Calculations on a neutral Ir-on-Mn antisite in IrMnO4 [I41md] (24-atom cell) with DFT (PBEsol) yield a N(E) within ~0.4 eV of EF of 0.451 states/eV per atom, a spin polarisation of the electronic states near the Fermi level of -1.60 %, a total spin magnetic moment of the cell of 2.067 μB and a largest local spin magnetic moment μ_spin of 2.233 μB.
With r2SCAN meta-GGA, we obtain for the point defect Mo_W (next to 1 C and 5 N) in NbW₃CN₃ [Cm, #8] (1/9 substitution) a N(E) within ~0.4 eV of EF of 0.357 states/eV per atom.
With r²SCAN-L, we obtain for P substituting for N (site 7 of 7) in V2W6CN7 [P3m1] (14.3% P) a N(E) within ~0.4 eV of EF of 0.453 states/eV per atom.
With r2SCAN meta-GGA, we obtain for Ru substituting for In in φ-AgIn2 [I4/mcm] (6.25% Ru) a N(E) within ~0.4 eV of EF of 0.409 states/eV per atom.
Calculations on Zr substituting for V in V2MoIr [Fm-3m] (1 in 16) with r2SCAN meta-GGA yield a N(E) within ~0.4 eV of EF of 1.032 states/eV per atom.
Calculations on Sr₅CaZn₄Ga₂ [P3m1, #156] with DFT (PBEsol) yield a N(E) within ~0.4 eV of EF of 0.629 states/eV per atom and an enthalpy of mixing ΔH_mix from the P3̄m1 end members Ca₃Zn₂Ga and Sr₃Zn₂Ga of 5.825 meV per atom.
With r2SCAN meta-GGA, we obtain for the point defect Cr_In in D019 Ni₃In (1/6 substitution) a N(E) within ~0.4 eV of EF of 0.910 states/eV per atom, a spin polarisation of the electronic states near the Fermi level of -27.45 %, a total spin magnetic moment of the cell of 8.554 μB and a largest local spin magnetic moment μ_spin of 2.872 μB.
Calculations on CaLa6Te8 [I4/mmm] with r2SCAN meta-GGA (remark: doubtful) yield a N(E) within ~0.4 eV of EF of 0.449 states/eV per atom.
Calculations on MgCo2AsP [Fmm2] with r2SCAN meta-GGA yield a N(E) within ~0.4 eV of EF of 0.596 states/eV per atom, a G_Hill of 52.75 GPa, a Young's modulus E in the Hill approximation of 140.8 GPa, an enthalpy of mixing ΔH_mix from the I4/mmm end members MgCo₂P₂ and MgCo₂As₂ of 26.00 meV per atom, a polycrystalline Poisson's ratio ν (Hill average) of 0.334 and an isotropic aggregate VP of 5.916 km/s.
With r²SCAN+rVV10, we obtain for the point defect Pd_Pt in Rh₇Pt [Fm3̄m, #225] (1/4 substitution) a N(E) within ~0.4 eV of EF of 1.344 states/eV per atom.
With DFT-LDA, we obtain for In3Ga2Te5 [C2/m] a N(E) within ~0.4 eV of EF of 0.433 states/eV per atom.
With HSE06 hybrid DFT, we obtain for the point defect Re_Cu in L21 TiCu₂Al (12.5% Re-doped) a N(E) within ~0.4 eV of EF of 0.330 states/eV per atom.
Calculations on a neutral Y interstitial in SrCa2YPt [P4/mmm] (30-atom cell) with r2SCAN meta-GGA (remark: doubtful: the cell, or its vacuum, may be too small for this result) yield a N(E) within ~0.4 eV of EF of 0.972 states/eV per atom.
Calculations on the point defect Au_Co in TiVMoCo [P4mm, #99] (1/8 substitution) with EV93 yield a N(E) within ~0.4 eV of EF of 0.992 states/eV per atom.
With r2SCAN meta-GGA, we obtain for Mg₅Pb₃S₄Se₂Te₂ [I4mm, #107] a N(E) within ~0.4 eV of EF of 0.013 states/eV per atom.
With r2SCAN meta-GGA, we obtain for the point defect In_Sn (next to 2 Ge and 2 Si) in SnGe₄Si [P1, #1] (1/4 substitution) a N(E) within ~0.4 eV of EF of 0.149 states/eV per atom.